Calculated properties

r2SCAN+rVV10 predicts that triclinic C12H8ClNO5S (P-1) has a field gradient Vzz (N) of -2.30 ×10²¹ V/m², a field gradient's asymmetry (N) of 0.09, a quadrupole coupling size (N) of 1.14 MHz, a highest NQR line (N) of 0.879 MHz, a field gradient Vzz (S) of 7.99 ×10²¹ V/m² and a field gradient's asymmetry (S) of 0.07.
r2SCAN+U gives triclinic CsPuI6 (P-1) a field gradient Vzz (Cs) of -1.76 ×10²¹ V/m², a field gradient's asymmetry (Cs) of 0.79, a quadrupole coupling size (Cs) of 0.146 MHz and a highest NQR line (Cs) of 0.029 MHz.